Calculated properties

ScLiTl2F6 (Fm-3m), at 6 GPa | PBE | bulk modulus B0 73 GPa
Sn3GeO8 (Immm), -1.5% uniaxial strain along [010] | PBE | a 6.355 Å | b lattice parameter 6.610 Å | lattice constant c 6.716 Å | density ρ 6.554 g cm⁻³ | mean NN distance 1.982 Å | distance from tin to the closest atom in its first coordination shell 2.009 Å
BeHg4Te5 (Imm2) | LDA | mean atomic volume 30.8 Å³/atom
ordered Ga0.5Al1.5O3 (R3), (0001)-plane biaxial strain: +0.8% | CHGNet 0.3.0 (machine-learned potential) | strain energy 1.529 meV atom⁻¹ | mean in-plane stress (negative in compression) 3.367 GPa
Al3Ga2Sb4As (Imm2) | MS2 | hole conductivity effective mass (directional harmonic mean) 0.169 m_0
GaInPAs (P3m1) | r2SCAN | mean atomic volume 24.2 Å³/atom
ordered Si0.5Ge0.5 (Pmm2) | MACE-MPA-0 (machine-learned potential) | bulk modulus B0 78 GPa
AlCuAg2 (Pmm2), cell parameters taken from Ag2CuSn | PBEsol | density of states within about 0.2 eV of the Fermi energy 0.352 states/eV per atom
Cu2InGaO4 (P2/m), -3% uniaxial strain along [100] | PET-MAD-S 1.6 (machine-learned potential) | strain energy 6.030 meV atom⁻¹ | tension-positive uniaxial stress -5.260 GPa
tetragonal WMgSr2O6 | PBEsol0 | calculated minimum direct band gap 5.064 eV; vs observed: optical gap = 3.6 eV (onset of absorption, approximate)
PbCsClBr2 (P4/mmm), at 0.5 GPa | PET-OMAD-S (machine-learned potential) | mean atomic volume 37.9 Å³/atom
BAlPSb (P3m1) | LDA | hole conductivity effective mass (directional harmonic mean) 0.295 m_0